Computed values

HSE06+BSE gives ZnV2O6 [Amm2, #38] (under biaxial strain of -1% in the (001) plane) a binding energy Eb of the lowest-energy direct exciton of 1.282 eV and a first bright exciton energy EX of 2.224 eV.

HSE06+BSE predicts that Na7TaO6 [R3] has a binding energy Eb of the lowest-energy direct exciton of 0.925 eV, a first bright exciton energy EX of 3.714 eV and a n_BSE(589 nm) of 1.923.

HSE06+BSE predicts that SrCaO2 [R-3m, #166] has a binding energy Eb of the lowest-energy direct exciton of 0.575 eV, a first bright exciton energy EX of 4.594 eV and a n_BSE(589 nm) of 1.973.

HSE06+BSE gives Mg6TiO8 [Fm-3m] (+1.5% uniaxial strain along [001]) a binding energy Eb of the lowest-energy direct exciton of 1.877 eV, a first bright exciton energy EX of 3.832 eV and a n_BSE(589 nm) of 1.901.

HSE06+BSE predicts that SrSc2TiO6 [P-3m1, #164] has a binding energy Eb of the lowest-energy direct exciton of 0.608 eV, a first bright exciton energy EX of 2.819 eV and a n_BSE(589 nm) of 2.371.

HSE06+BSE gives AgGaSO5 [C2/c, #15] a binding energy Eb of the lowest-energy direct exciton of 0.686 eV and a n_BSE(589 nm) of 1.838.

G0W0+BSE gives Rb2TlPO4 [Imm2, #44] a binding energy Eb of the lowest-energy direct exciton of 1.014 eV, a first bright exciton energy EX of 4.905 eV and a n_BSE(589 nm) of 1.842.

HSE06+BSE predicts that Li2ZnF4 [I4/mmm, #139] has a binding energy Eb of the lowest-energy direct exciton of 2.023 eV, a first bright exciton energy EX of 6.288 eV and a n_BSE(589 nm) of 1.488.

In experiments on unstrained Li2O (Fm-3m), the refractive index is 1.644 (at 589.3 nm, 293 K). HSE06+BSE predicts that Li2O [Fm-3m] (+2.4% uniaxial strain along [110]) has a binding energy Eb of the lowest-energy direct exciton of 0.955 eV, a first bright exciton energy EX of 6.015 eV and a n_BSE(589 nm) of 1.837.

In the lab, unstrained KBe2BO3F2 (R32) shows a refractive index of 1.401 (single crystal, at 589.3 nm, along c). HSE06+BSE predicts that KBe2BO3F2 [R32] (-1.5% biaxial strain in the (10-10) plane) has a binding energy Eb of the lowest-energy direct exciton of 1.334 eV and a n_BSE(589 nm) of 1.557.

HSE06+BSE predicts that LiC2HO2 [P-1, #2] (under uniaxial strain of +3% in the [100] direction) has a binding energy Eb of the lowest-energy direct exciton of 2.689 eV.

HSE06+BSE gives Li2InCl3 [Immm] a binding energy Eb of the lowest-energy direct exciton of 0.592 eV, a first bright exciton energy EX of 3.322 eV and a n_BSE(589 nm) of 2.220.

HSE06+BSE gives SrAlSiN3 [P21] a binding energy Eb of the lowest-energy direct exciton of 0.384 eV and a n_BSE(589 nm) of 2.281.

HSE06+BSE gives KMg2GaO4 [I-42m, #121] a binding energy Eb of the lowest-energy direct exciton of 0.661 eV, a first bright exciton energy EX of 3.831 eV and a n_BSE(589 nm) of 1.827.

HSE06+BSE gives cristobalite-type PNO [I2_12_12_1, #24] (under biaxial strain of -1% in the (010) plane) a binding energy Eb of the lowest-energy direct exciton of 0.989 eV, a first bright exciton energy EX of 6.212 eV and a n_BSE(589 nm) of 1.875.

HSE06+BSE gives KPF6 [R-3] a binding energy Eb of the lowest-energy direct exciton of 2.905 eV, a first bright exciton energy EX of 8.146 eV and a n_BSE(589 nm) of 1.424.

HSE06+BSE predicts that CsC [Immm, #71] has a binding energy Eb of the lowest-energy direct exciton of 1.378 eV, a first bright exciton energy EX of 3.326 eV and a n_BSE(589 nm) of 1.860.

HSE06+BSE gives β-BaHfP2O8 (under biaxial strain of -0.75% in the (0001) plane) a binding energy Eb of the lowest-energy direct exciton of 1.059 eV and a n_BSE(589 nm) of 1.790.

As measured, SiO2 (amorphous) has a refractive index of 1.458 (visible). As measured, SiO2 (α-quartz, P3121) has an exciton binding energy of 0.6 eV (single crystal, approximate, absorption edge minus first exciton peak). HSE06+BSE gives SiO2 [C222_1, #20] a binding energy Eb of the lowest-energy direct exciton of 1.327 eV and a n_BSE(589 nm) of 1.555.

Measurements on unstrained BN (hexagonal, P63/mmc) find an exciton binding energy of 150 meV, or 0.15 eV (approximate). Measurements on unstrained BN (phase not stated) find a refractive index of 2.117 (at 589 nm, cation coordination 4, mean if anisotropic). HSE06+BSE predicts that r-BN [R3m] (-2% uniaxial strain along [11-20]) has a binding energy Eb of the lowest-energy direct exciton of 0.817 eV, a first bright exciton energy EX of 5.216 eV and a n_BSE(589 nm) of 2.200.

In experiments on unstrained Sc2Ge2O7 (C2/m), the refractive index is 1.847. HSE06+BSE predicts that thortveitite-type Sc2Ge2O7 (under biaxial strain of -1.5% in the (100) plane) has a binding energy Eb of the lowest-energy direct exciton of 0.857 eV, a first bright exciton energy EX of 5.571 eV and a n_BSE(589 nm) of 1.961.

HSE06+BSE gives AgTlInAlF6 [F-43m, #216] a binding energy Eb of the lowest-energy direct exciton of 1.506 eV and a first bright exciton energy EX of 3.586 eV.

HSE06+BSE gives CsHF [C2/m] (+1.5% uniaxial strain along [100]) a binding energy Eb of the lowest-energy direct exciton of 1.327 eV, a first bright exciton energy EX of 6.000 eV and a n_BSE(589 nm) of 1.561.

In the lab, unstrained La2O3 (P-3m1) shows a refractive index of 2.03 (at 589 nm, only one index listed). HSE06+BSE gives hexagonal La2O3 (under uniaxial strain of +1.5% in the [11-20] direction) (remark: doubtful) a binding energy Eb of the lowest-energy direct exciton of 0.494 eV and a n_BSE(589 nm) of 2.201.

HSE06+BSE predicts that Rb2CdF4 [I4/mmm, #139] has a binding energy Eb of the lowest-energy direct exciton of 1.530 eV, a first bright exciton energy EX of 5.478 eV and a n_BSE(589 nm) of 1.556.

HSE06+BSE predicts that Ca2ScNbO6 [Fm-3m] has a binding energy Eb of the lowest-energy direct exciton of 0.485 eV and a n_BSE(589 nm) of 2.274.

HSE06+BSE predicts that Sc2PbTiO6 [R3] (+2.4% biaxial strain in the (0001) plane) has a binding energy Eb of the lowest-energy direct exciton of 0.632 eV, a first bright exciton energy EX of 3.284 eV and a n_BSE(589 nm) of 2.471.

HSE06+BSE predicts that NaH2N [P-421m] (-0.5% biaxial strain in the (001) plane) has a binding energy Eb of the lowest-energy direct exciton of 0.876 eV, a first bright exciton energy EX of 3.196 eV and a n_BSE(589 nm) of 1.850.

In experiments on unstrained MoO3 (Pnma), the refractive index is 2.3. HSE06+BSE gives MoO3 [P63] (+2.4% biaxial strain in the (10-10) plane) a binding energy Eb of the lowest-energy direct exciton of 0.692 eV, a first bright exciton energy EX of 3.344 eV and a n_BSE(589 nm) of 2.556.

HSE06+BSE gives LuTaO4 [P2/c, #13] (remark: doubtful) a binding energy Eb of the lowest-energy direct exciton of 1.100 eV, a first bright exciton energy EX of 5.183 eV and a n_BSE(589 nm) of 2.180.

HSE06+BSE gives Ag2HfCl6 [P-31m, #162] a binding energy Eb of the lowest-energy direct exciton of 1.361 eV, a first bright exciton energy EX of 2.952 eV and a n_BSE(589 nm) of 2.020.

G0W0+BSE gives BaNb2O6 [C2/m, #12] (under uniaxial strain of -2.4% in the [001] direction) a binding energy Eb of the lowest-energy direct exciton of 0.976 eV and a n_BSE(589 nm) of 2.059.